Calculated properties

## Pd2TiAl [P4/mmm]
r²SCAN results
volume per atom: 14.8 A^3/atom

## RuTc₃ [P6₃/mmc]
r²SCAN results
interband part of Im ε(ω) at a photon energy of 0.5 eV: 118
interband part of Im ε(ω) at a photon energy of 0.75 eV: 61
interband part of Im ε(ω) at a photon energy of 1 eV: 42
interband part of Im ε(ω) at a photon energy of 1.25 eV: 36
interband part of Im ε(ω) at a photon energy of 1.5 eV: 31
interband part of Im ε(ω) at a photon energy of 2 eV: 34

## Zn₃PtCa₂ [P6₃/mmc]
r²SCAN results
N(EF) with SOC: 0.48 per eV per atom
cohesive energy with SOC: 2.87 eV atom⁻¹

## Cr₅RbO₈ [C2/m]
r2SCAN+U results
net magnetic moment μ: 0.00 μ_B/atom

## Pd5CuAg4 [P4/mmm]
r²SCAN results
mean Bader charge on palladium atoms: -0.16 e
mean Bader charge on copper atoms: 0.27 e
mean Bader charge on silver atoms: 0.13 e

## SnZn₂Ni₉ [P4/mmm]
r²SCAN results
smallest nickel–nickel separation d_min: 2.48 angstrom
first-neighbor distance r(Ni–Zn): 2.48 angstrom
first-neighbor distance r(Ni–Sn): 2.56 angstrom

## ordered Ta₀.₅Nb₀.₅Mn₂ [F4̄3m]
r²SCAN results
shear modulus μ: 94.3 GPa
E-modulus: 220 GPa
Poisson ratio (ν): 0.17
ρ_calc: 9.75 g cm⁻³
bulk modulus (K): 110 GPa
elastic anisotropy index Aᵁ: 0.00

## C₉H₅N₃S [P1̄]
r2SCAN+rVV10 shifted to the HSE06 gap results
E_onset (direct absorption, α = 1/μm): 3.38 eV
calculated absorption edge offset above Eg: 0.15 eV
E_onset (direct absorption, α = 10/μm): 3.47 eV
direct optical absorption coefficient α at λ = 589 nm: 0.00 per μm
ideal PCE at 0.5 μm absorber thickness (direct transitions only): 1.8 %

## Hf4Zn2Al5 [P2/m]
r²SCAN results
N(EF): 0.41 per eV per atom

## Ru₃NdB₂ [P6/mmm]
r²SCAN results
Fermi-level DOS projected onto Nd 5d orbitals (per eV per Nd atom): 0.17
Fermi-level DOS projected onto Ru 4d orbitals (per eV per Ru atom): 1.00
Fermi-level DOS projected onto B 2p orbitals (per eV per B atom): 0.14

## Ti3Ni3PdAs4 [Pm]
r²SCAN results
worst-axis ρ0λ: 159 ×10⁻¹⁶ Ω m²

## Rb₂Al₂O₉As₂ [P1̄]
r2SCAN shifted to the HSE06 gap results
E_onset (direct absorption, α = 1/μm): 6.15 eV
calculated absorption edge offset above Eg: 0.34 eV
E_onset (direct absorption, α = 10/μm): 7.17 eV
direct optical absorption coefficient α at λ = 589 nm: 0.00 per μm
ideal PCE at 0.5 μm absorber thickness (direct transitions only): 0.0 %